DFT results

When a pair made of a C-on-O substitution and a Ta-on-Hf substitution (C_O–Ta_Hf) in ordered Hf0.5Zr0.5O2 (space group Pc, monoclinic) (polar orthorhombic phase, Hf and Zr in alternate (001) planes, charge 0, spin 1/2, on the O site with 2 Hf and 1 Zr at a mean 2.11 Å, about C1 symmetry, nucleus: Ta with 1 C at 1.97 Å and 6 O at 2.04 to 2.26 Å, part of the defect, 1.97 Å from the atom with the most spin) is calculated with HSE06 (remark: this charge is never the stable one), the net spin on the atom (in its Voronoi cell) is 0.069 electrons, the net s spin on the atom (in its PAW sphere) is -0.002 electrons, the net d spin on the atom (in its PAW sphere) is 0.067 electrons and the net f spin on the atom (in its PAW sphere) is 0.007 electrons. We ran DD-PBE0 on HSE06 geometries on the Mn interstitial (Mn_i) in germanium-I (at the measured lattice, charge +2, spin 5/2, about Td symmetry, nucleus: Ge with 4 Ge at 2.45 to 2.53 Å and 1 Mn at 2.88 Å, 2.88 Å from the atom with the most spin, mean of 6 alike) (remark: the isotropic part lacks core polarization) and found that its isotropic ⁷³Ge hyperfine coupling a is -2.37 MHz and its axial ⁷³Ge hyperfine coupling b (A∥ = a + 2b) is -0.50 MHz. When the transition state for diffusion of N into the Si-terminated C49-TiSi2(021) surface (axes a < c < b, 1.2 N atoms/nm², between its most stable site up to 2.37 Å deep and that 2.37 to 4.73 Å deep) is calculated with rev-vdW-DF2 (remark: the real surface would probably be partly covered by its own adatoms), the largest displacement of a host atom is 0.36 Å and the strain energy of the host lattice is 1.02 eV. We ran PBEsol on HSE06 geometries on a pair made of a B-on-Si substitution and a S-on-O substitution (B_Si–S_O) in α-quartz silica (charge 0, spin 1/2, about C1 symmetry, nucleus: Si with 3 O at 1.61 Å and 1 S at 2.09 Å, 2.09 Å from the atom with the most spin) (remark: the isotropic part lacks core polarization) and found that its isotropic ²⁹Si hyperfine coupling a is 27.0 MHz and its axial ²⁹Si hyperfine coupling b (A∥ = a + 2b) is -0.47 MHz. When an B interstitial at the metastable configuration of the coincidence-lattice interface between Al-terminated θ-CuAl2(001) and N-terminated WC-type TaN(0001) (most stable interstitial site that displaces no host atom, one solute atom per 1.08 nm², matched at 3:15 surface cells, rotated by 15°, TaN strained by 0.1% and -3.7%) is calculated with r2SCAN (remark: not checked against measurements; an idealized interface, with no sites tried inside the TaN; the clean interface may be only metastable; a lower structure may exist), the segregation energy from an interstitial site in bulk CuAl2 (negative if bound) is -0.43 eV. When Zn hopping between interstitial positions in zinc-blende boron nitride (path: the lowest for long-range travel, charge 0) is calculated with HSE06 (remark: not checked against measurements), the lowest principal value of the saddle's elastic dipole less the ground state's orientation average (positive if it expands the crystal) is -25.5 eV, the middle principal value of the saddle's elastic dipole less the ground state's orientation average (positive if it expands the crystal) is -5.8 eV and the highest principal value of the saddle's elastic dipole less the ground state's orientation average (positive if it expands the crystal) is 17.7 eV. When Al on W's site beside a vacancy of S in free-standing monolayer 2H-WS2 is calculated with dielectric-dependent range-separated hybrid r2SCAN (remark: a charge is only barely stable), the highest stable charge is 1 e and the lowest stable charge is -2 e. When an O atom (bonded to 3 Al at 1.76 to 1.81 Å; 3.2 Å from the defect's centre; 0.3 Å into the amorphous Al2O3 from the interface) at interstitial H (charge +1; 1.5 Å into the amorphous SiO2 from the interface) in a stack of amorphous Al2O3 on amorphous SiO2 is calculated with PBEsol ΔSCF on HSE06 geometries (remark: atoms' shifts narrowly missed their lab check; one small model of the interface; includes a wider rearrangement of the stack), the final-state (screening) part of the O 1s shift (relative to the mean line inside the amorphous Al2O3 without the defect) is 0.27 eV. When a Cl atom (bonded to In of the surface) of the adsorbed product of the step MoO2Cl2 → MoO2Cl* + Cl* on bare InAs(110) (coverage 0.64 per nm²) is calculated with PBEsol ΔSCF on r2SCAN+rVV10 geometries (remark: its lab check passed, but had no case like this; the product may have lower forms), the core-level Cl 2p3/2 binding energy (from the vacuum level of the adsorbate-free surface, calibrated to one measured line) is 202.48 eV. When a Rh-on-Zn substitution (Rh_Zn) in wurtzite zinc oxide (space group P63mc, hexagonal) (charge +1, spin 1, about C3v symmetry, nucleus: O with 3 Zn at 1.97 to 2.01 Å and 1 Rh at 2.04 Å, 2.04 Å from the atom with the most spin, mean of 3 alike) is calculated with PBEsol on HSE06 geometries, the isotropic ¹⁷O hyperfine coupling a is -23.1 MHz, the axial ¹⁷O hyperfine coupling b (A∥ = a + 2b) is -6.98 MHz, the quadrupole coupling eQVzz/h of ¹⁷O is 2.69 MHz and the net spin on the atom (in its Voronoi cell) is 0.187 electrons. When CH3 adsorbed on Al/Sc-terminated Al3Sc(111) precovered with 2.5 (MeCp) per nm² (slab cell with a surface area of 2.03 nm²) is calculated with r2SCAN+rVV10//rev-vdW-DF2 (remark: the same calculation in rev-vdW-DF2 missed its lab check on clean surfaces; the surface itself rearranges; may include a further rebuilding of the surface), the adsorption energy (negative if bound) is -1.81 eV. When a P vacancy with added F near the interface of pseudomorphic In0.5Ga0.5As on InP(001) (2.3 Å deep in InP, measured from interface 1) is calculated with HSE06 (remark: one site in one model; its depth differs with its charge; this method missed its lab check), the isotropic In-115 hyperfine coupling of the atom with the most spin (charge state -1) is 3270.8 MHz. When O interstitial (O_i) near the interface, o-Hf0.5Zr0.5O2(100) on a-SiO2 (1.6 Å into the orthorhombic Hf0.5Zr0.5O2 from interface 2, bonded to 2 Hf + 1 O + 1 Zr at charge +2, bonded to 1 Hf + 2 Zr at charge -2) is calculated with HISS (remark: one site in one model; the same calculation in HSE06 missed its lab check), the transition level above valence band of orthorhombic Hf0.5Zr0.5O2 (+1/0) is 1.48 eV. We ran LAK on r2SCAN geometries on cubic In2O3 (space group Ia-3) in which Sc replaces 1.56% of the In atoms (4.8×10²⁰ cm⁻³) (neutral dopant in a periodic supercell, site coordinated by 6 O, undoped r2SCAN lattice parameters, site symmetry 2, without SOC) (remark: not checked against measurements; another form is close in energy, and other methods may prefer it) and found that its band velocity relative to the undoped band's (corrected for the array's band folding, conduction band, at the level that one electron per dopant would reach) is 0.99, its spectral weight kept by the unfolded band (conduction band, at the level that one electron per dopant would reach) is 99 %, its share of the band on Sc (conduction band, at the level that one electron per dopant would reach) is 0.2 % and its share of the band on the replaced atom before doping (conduction band, at the level that one electron per dopant would reach) is 0.9 %. We ran r2SCAN with half a core hole on an O atom (neighbours Ga at 1.87 Å (which has 4 O), Ga at 1.93 Å (4 O), Ga at 2.01 Å (4 O); 1.69 Å from the defect) at an O vacancy (charge +2; the missing O was bonded to 3 Ga; nearest metals Ga at 1.7 Å, Ga at 2.1 Å, Ga at 2.2 Å, Ga at 2.4 Å and Ga at 3.2 Å) in amorphous In-Ga-O with In:Ga = 1:5 (1 eV broadening applied, energy calibrant: measured ZnO peak) (remark: such values missed their lab check; a learned potential made the glass) and found that its onset of the O K-edge absorption (where the cross-section reaches 0.25 Mb) is 532.92 eV, its centroid of the O K-edge absorption (over 528 to 548 eV) is 538.81 eV, its peak energy of the O K-edge absorption (1st of 3 peaks) is 534.9 eV, its peak energy of the O K-edge absorption (2nd of 3 peaks) is 537.7 eV and its peak energy of the O K-edge absorption (3rd of 3 peaks) is 542.0 eV. When polar o-ZrO2 co-doped on the cation sublattice with Mg (6.25%) and Nb (12.5%) (unstressed, disorder represented by a single Zr26Nb4Mg2O64 quasirandom cell) is calculated with LDA, the mean static permittivity (at fixed strain) is 26.3, the static permittivity along the long axis a (at fixed strain) is 22.5, the static permittivity along b (at fixed strain) is 28.6 and the static permittivity along the polar axis c (at fixed strain) is 27.7. We ran HSE06 ΔSCF on r2SCAN+rVV10 geometries on a surface Zr atom (bonded to 6 O, and to O of the adsorbate; 1.6 Å below the adsorbate-free surface's top heavy atom) beside intact adsorbed MeCHO on hydroxylated monoclinic ZrO2(-111), with 4.5 bridging OH per nm² (coverage 0.75 per nm²) (remark: its lab check passed, but had no case like this; its calibration, in a metal, may not carry over; a bond of the surface opens; less sure for a transition metal in a compound) and found that its core-level Zr 3d5/2 binding energy (from the vacuum level of the adsorbate-free surface, calibrated to one measured line) is 186.08 eV. When an O atom (bonded to 1 H at 0.96 Å and 1 Si at 1.61 Å with an angle of 115°; 3.1 Å from the defect's centre; 4.5 Å into the amorphous SiO2 from the interface) at a Si dangling bond (backed by two O and one Si) with added F (charge 0; 1.6 Å into the amorphous SiO2 from the interface) in a stack of SiO2-on-silicon system with (111) substrate orientation is calculated with r2SCAN ΔSCF on HSE06 geometries (remark: atoms' shifts narrowly missed their lab check; one small model of the interface), the core-level O 1s binding-energy shift (relative to the mean line inside the amorphous SiO2 without the defect) is -0.03 eV. We ran r2SCAN on Ga on Si's site next to interstitial O in zinc-blende SiGe (space group F-43m) (an ordered alloy, charge -1, Cs symmetry, local vibrational mode: the 3rd highest of 3, in a phonon gap) (remark: its lab check passed, but had no case like this) and found that its harmonic wavenumber is 255 cm-1, its harmonic wavenumber (64-site cell, one k-point) is 255 cm-1 and its harmonic wavenumber (¹⁸O in place of ¹⁶O at the defect's O) is 252 cm-1. When F at a vacancy trap on the V sublattice of hexagonal vanadium disilicide (VSi2) (space group P6222, hexagonal) (relative to the defect-free crystal, F adjacent to 3 Si, HF as F source and H2 as by-product, pure V as reservoir for the removed V) is calculated with RPBE on rescaled r2SCAN geometries (remark: not checked against measurements), the solution energy (without zero-point energy) is 4.85 eV and the solution energy (with zero-point energy from r2SCAN) is 4.80 eV. We ran rev-vdW-DF2 on r2SCAN+rVV10 geometries on one N2 molecule in a-MgSiO3 (lowest-energy solute site in one amorphous cell, centred 2.5 Å from the nearest atom of the solute-free host, minimum solute–host separation r(N–Mg) = 2.44 Å) (remark: not checked against measurements; a learned potential made the glass; bonds of the glass change) and found that its solution energy (from the free gas, negative if bound) is 0.15 eV. When an O atom (bonded to 2 In, 1 Ga and 1 Zn; 2.61 Å from the defect) at an O vacancy with one H 2.5 Å away (charge -1; as H on metal; the missing O was bonded to 2 In and 2 Zn; the metals nearest to the vacant site are In at 1.7 Å, Zn at 1.8 Å, In at 2.1 Å, Zn at 2.3 Å and Ga at 3.4 Å) in underdense amorphous InGaZnO4 of density 5.24 g/cm³ is calculated with LAK on r2SCAN geometries (remark: such values missed their lab check; a learned potential made the glass; it may ionize in a larger cell; metals trap two of the electrons, and in HSE06 such forms are almost never as stable as charge +1), the quadrupole coupling C_Q of ¹⁷O is -3.07 MHz. We ran RPBE on a normal Si-O bond in the near-interface region of the HfSiO4/Si(001) stack (0.1 Å into the Si from interface 1, the upper (001) face of Si against HfSiO4, total charge 0, reaction: Si-O + HF → Si-F + H-O) (remark: one path at one site in one model; not checked against measurements) and found that its energy of the initial state relative to the neutral site alone and HF in the gas is 0.20 eV. We ran r2SCAN on HSE06 geometries on Al on Si's site next to Si on Hf's site in HfSiO4 (space group I41/amd) (charge -2, spin 1/2, about C1 symmetry, nucleus: O with 2 Si at 1.65 to 1.76 Å and 1 Hf at 2.35 Å, 1.76 Å from the atom with the most spin) (remark: in a test radical the isotropic part was over 25% off the all-electron value) and found that its isotropic ¹⁷O hyperfine coupling a is -87.3 MHz and its axial ¹⁷O hyperfine coupling b (A∥ = a + 2b) is -7.59 MHz.